Simulation summary

[BEEF-vdW] Ru2NiGeSi2 (P4/mmm): electronic DOS in a window of about ±0.2 eV centered on the Fermi energy = 0.357 states/eV per atom
[DFT (PBEsol)] Tl2RuCl2Br4 (C2/m), (110) facet, 11.3 Å film: electronic DOS in a window of about ±0.2 eV centered on the Fermi energy = 0.585 states/eV per atom, electron spin polarization in an energy window around E_F = -90.14 %, maximum spin magnetic moment on a single atom = 1.192 Bohr magnetons
[HISS] Zr3PdAu2Zn3 (P-62m): electronic DOS in a window of about ±0.2 eV centered on the Fermi energy = 0.416 states/eV per atom
[HSE06 hybrid DFT] BaPd2Al5 (Immm), (100) facet, 10.4 Å film: electronic DOS in a window of about ±0.2 eV centered on the Fermi energy = 0.459 states/eV per atom
[HSE06 hybrid DFT] CuBiO3, film, in (100) orientation,, about 10 Å thick (on the ordered crystal's own axes), with Sb for the outermost Bi: electronic DOS in a window of about ±0.2 eV centered on the Fermi energy = 0.191 states/eV per atom
[r2SCAN+D3(BJ)+SOC] NbRuGe (P-6m2), (11-20) facet, 4.2 Å film (remark: doubtful): electronic DOS in a window of about ±0.2 eV centered on the Fermi energy = 0.819 states/eV per atom
[DFT (PBEsol)] MgZrAl (P-62m): electronic DOS in a window of about ±0.2 eV centered on the Fermi energy = 0.536 states/eV per atom, G_Hill = 65.78 GPa, Hill Young's modulus E_H = 157.2 GPa, second-order elastic constant C11 = 164.8 GPa, second-order elastic constant C12 = 37.74 GPa, second-order elastic constant C13 = 57.00 GPa
[DFT (PBEsol)] AgInSn2 (P4/mmm), (110) facet, 4.7 Å film: electronic DOS in a window of about ±0.2 eV centered on the Fermi energy = 0.536 states/eV per atom
[DFT (PBEsol)] Co3AgCu2 (P3m1), (11-20) facet, 6.4 Å film: electronic DOS in a window of about ±0.2 eV centered on the Fermi energy = 0.887 states/eV per atom, electron spin polarization in an energy window around E_F = -62.96 %, maximum spin magnetic moment on a single atom = 1.892 Bohr magnetons
[r2SCAN meta-GGA] Ti4Mo3, film, in (10-11) orientation,, about 11 Å thick ({433} on the underlying cubic axes), with Nb for the outermost Ti: electronic DOS in a window of about ±0.2 eV centered on the Fermi energy = 1.405 states/eV per atom
[SG4] Zr2TiRh3 (Immm): electronic DOS in a window of about ±0.2 eV centered on the Fermi energy = 0.494 states/eV per atom
[r2SCAN meta-GGA] NbRu3, (0001) film, about 9 Å thick, with Pt for the outermost Ru (remark: doubtful): electronic DOS in a window of about ±0.2 eV centered on the Fermi energy = 0.671 states/eV per atom
[DFT (PBEsol)] AuGeTe4, (100) film, about 10 Å thick (on the ordered crystal's own axes), with S for the outermost Te (remark: doubtful): electronic DOS in a window of about ±0.2 eV centered on the Fermi energy = 0.434 states/eV per atom
[GAM] RuCo6 (R-3), (10-11) surface, 8.3 Å film: electronic DOS in a window of about ±0.2 eV centered on the Fermi energy = 1.164 states/eV per atom, electron spin polarization in an energy window around E_F = -74.15 %, maximum spin magnetic moment on a single atom = 2.036 Bohr magnetons
[r2SCAN meta-GGA] Sc5ZrP6 (C2/m), (010) facet, 16.7 Å film: electronic DOS in a window of about ±0.2 eV centered on the Fermi energy = 0.197 states/eV per atom
[DFT (PBEsol)] Ca2RhIn3 (P63/mmc), (10-10) facet, 10.2 Å film: electronic DOS in a window of about ±0.2 eV centered on the Fermi energy = 0.666 states/eV per atom
[r2SCAN+D4] Ca3Zn2Si4 (C2/m), (110) surface, 7.7 Å film: electronic DOS in a window of about ±0.2 eV centered on the Fermi energy = 0.273 states/eV per atom
[r2SCAN+SOC] Ag6Al (R-3): electronic DOS in a window of about ±0.2 eV centered on the Fermi energy = 0.292 states/eV per atom
[r2SCAN+D4+SOC] BaGa (I4/mmm), (100) facet, 3.7 Å film: electronic DOS in a window of about ±0.2 eV centered on the Fermi energy = 1.205 states/eV per atom
[DFT-LDA] LaRhNiSi2 (I-4m2): electronic DOS in a window of about ±0.2 eV centered on the Fermi energy = 0.925 states/eV per atom
[DFT (PBEsol)] Pt3AgCu8, (001) film, about 13 Å thick ({111} on the underlying cubic axes), with Ni for the outermost Cu (remark: doubtful: the cells may differ in a second way, such as a distortion that only some of them made, so their differences needn't come from the stated change): electronic DOS in a window of about ±0.2 eV centered on the Fermi energy = 0.677 states/eV per atom
[r2SCAN meta-GGA] SnSi4C2Ge3 (Imm2) (remark: doubtful): electronic DOS in a window of about ±0.2 eV centered on the Fermi energy = 0.114 states/eV per atom
[mBEEF] BaSrPd2P2 (P-3m1): electronic DOS in a window of about ±0.2 eV centered on the Fermi energy = 0.542 states/eV per atom
[DFT (PBEsol)] ordered Sc2In0.5Al0.5 (P-6m2): electronic DOS in a window of about ±0.2 eV centered on the Fermi energy = 1.365 states/eV per atom, G_Hill = 44.97 GPa, Hill Young's modulus E_H = 112.1 GPa, second-order elastic constant C11 = 138.0 GPa, second-order elastic constant C12 = 63.91 GPa, second-order elastic constant C13 = 30.25 GPa